Calculated properties

tetragonal CFN (space group P4/nmm, tetragonal) by HSE06+D3 → crystallographic density D_x 1.379 g/cm³, average nearest-neighbor distance ⟨d_NN⟩ 1.188 Å, lattice parameter along the a axis 4.484 Å, c-axis length 5.393 Å, d_avg (F site to first-shell neighbours) 1.256 Å
Ag2ZnSiSSe3 (space group Cc) by HSE06 → crystallographic density D_x 5.102 g/cm³, average nearest-neighbor distance ⟨d_NN⟩ 2.330 Å, lattice parameter along the a axis 10.81 Å, lattice parameter b 8.377 Å, c-axis length 8.310 Å, angle β between the conventional lattice vectors a and c 90.71 degrees
orthorhombic Ag₂CuSbSe₄ (space group Amm2, orthorhombic) by PBEsol → crystallographic density D_x 6.416 g/cm³, average nearest-neighbor distance ⟨d_NN⟩ 2.476 Å
monoclinic AuMnS₂ (space group P2/c, monoclinic) by PBEsol → crystallographic density D_x 8.029 g/cm³, average nearest-neighbor distance ⟨d_NN⟩ 2.282 Å, lattice parameter along the a axis 7.078 Å, lattice parameter b 3.252 Å, c-axis length 5.729 Å, angle β between the conventional lattice vectors a and c 97.53 degrees
trigonal TiIrCuAl₅ (space group P3m1, trigonal) by r²SCAN → crystallographic density D_x 5.936 g/cm³, average nearest-neighbor distance ⟨d_NN⟩ 2.532 Å, lattice parameter along the a axis 4.199 Å, c-axis length 8.034 Å, average of the 14 shortest interatomic distances from the Ti site 2.890 Å
orthorhombic TaNb₅As₆ (space group Amm2, orthorhombic) by r²SCAN → crystallographic density D_x 8.628 g/cm³, average nearest-neighbor distance ⟨d_NN⟩ 2.625 Å, lattice parameter along the a axis 6.914 Å, lattice parameter b 3.423 Å, c-axis length 17.81 Å, average of the 6 shortest interatomic distances from the As site 2.626 Å
orthorhombic Mn₂Pd₃Ni₃ (space group Pmmm, orthorhombic) by PBEsol → crystallographic density D_x 9.971 g/cm³, average nearest-neighbor distance ⟨d_NN⟩ 2.567 Å, lattice parameter along the a axis 3.653 Å, lattice parameter b 3.722 Å, c-axis length 7.413 Å, average of the 12 shortest interatomic distances from the Mn site 2.612 Å
orthorhombic Lu₃Se₂S (space group Immm, orthorhombic) by r²SCAN → crystallographic density D_x 9.286 g/cm³, average nearest-neighbor distance ⟨d_NN⟩ 2.693 Å, lattice parameter along the a axis 3.902 Å, lattice parameter b 5.509 Å, c-axis length 11.89 Å, average of the 6 shortest interatomic distances from the Lu site 2.778 Å
Cu6Pd2BiSb (space group P-6m2) by r²SCAN → crystallographic density D_x 9.402 g/cm³, average nearest-neighbor distance ⟨d_NN⟩ 2.467 Å, lattice parameter along the a axis 4.328 Å, c-axis length 10.07 Å, average of the 8 shortest interatomic distances from the Pd site 2.710 Å
MoPt4S6Se4 (space group P3m1) by r²SCAN+rVV10 → crystallographic density D_x 7.687 g/cm³, average nearest-neighbor distance ⟨d_NN⟩ 2.440 Å, lattice parameter along the a axis 3.561 Å, average of the 6 shortest interatomic distances from the Mo site 2.528 Å
trigonal Li₇Pt₂ (space group P-31m, trigonal) by r²SCAN → crystallographic density D_x 5.240 g/cm³, average nearest-neighbor distance ⟨d_NN⟩ 2.600 Å, lattice parameter along the a axis 4.884 Å, c-axis length 6.731 Å, average of the 12 shortest interatomic distances from the Pt site 2.705 Å
cubic NaBaCdSb (space group P-43m, cubic) by r²SCAN → crystallographic density D_x 4.898 g/cm³, average nearest-neighbor distance ⟨d_NN⟩ 3.420 Å, lattice parameter along the a axis 8.118 Å
cubic Swarts reagent (space group Fm-3m, cubic) by r²SCAN → crystallographic density D_x 6.750 g/cm³, average nearest-neighbor distance ⟨d_NN⟩ 2.426 Å, lattice parameter along the a axis 5.603 Å, average of the 8 shortest interatomic distances from the Sb site 2.426 Å; vs observed: SbF3 (Ama2): density 4.385 g/cm³ (298 K)
monoclinic TiPtO₄ (space group P2/m, monoclinic) by rev-vdW-DF2 → crystallographic density D_x 7.851 g/cm³, average nearest-neighbor distance ⟨d_NN⟩ 1.978 Å, lattice parameter along the a axis 4.558 Å, lattice parameter b 3.086 Å, c-axis length 4.615 Å, angle β between the conventional lattice vectors a and c 90.47 degrees
monoclinic Al₆N₂P₃Sb (space group Pm, monoclinic) by r²SCAN → crystallographic density D_x 3.208 g/cm³, average nearest-neighbor distance ⟨d_NN⟩ 2.128 Å, lattice parameter along the a axis 5.133 Å, lattice parameter b 3.620 Å, c-axis length 11.27 Å, angle β between the conventional lattice vectors a and c 90.20 degrees
monoclinic Li₂Ga₂SiS₆ (space group Cc, monoclinic) by HSE06 → crystallographic density D_x 2.706 g/cm³, average nearest-neighbor distance ⟨d_NN⟩ 2.244 Å, lattice parameter along the a axis 11.68 Å, lattice parameter b 7.122 Å, c-axis length 11.61 Å, angle β between the conventional lattice vectors a and c 108.2 degrees